MgCd2GeTe2Se2 (R3m) by r2SCAN+rVV10 -> bulk modulus 46 GPa
MgSc6SiO12 (R-3) by r2SCAN -> bulk modulus 183 GPa
BaNbO3 (P63/mmc) by r2SCAN+rVV10 -> bulk modulus 161 GPa
Be3N2 (R3m) by r2SCAN+rVV10 -> bulk modulus 223 GPa